Simulation summary

At the rev-vdW-DF2 level, PbClI in C2/m shows a calculated E_g (direct) of 2.484 eV.
According to MS2, PbTiGeO₅ in C2/c has a calculated E_g (direct) of 2.245 eV.
At the HSE06 hybrid DFT level, TiRuAl₂ in F4̄3m shows a calculated E_g (direct) of 0.901 eV and a directionally averaged hole effective mass (harmonic mean) of 0.529 m_e.
According to B1WC, Hf₂FePdP₂ in P4̄m2 has a calculated E_g (direct) of 2.107 eV.
According to HSE12s, Cd3Mg2STe4 in Cm has a calculated E_g (direct) of 2.016 eV.
According to r2SCAN meta-GGA, Cd₇ZnSeTe₇ in R3m (ε_biax = +2% in the (0001) plane) has a calculated E_g (direct) of 0.849 eV.
At the DFT (PBEsol) level, Cd₅HgS₃Te₃ in Cm shows a calculated E_g (direct) of 0.204 eV.
According to HSE06 hybrid DFT, LiBrF₆ in R3̄m has a calculated E_g (direct) of 4.840 eV and a directionally averaged hole effective mass (harmonic mean) of 1.805 m_e.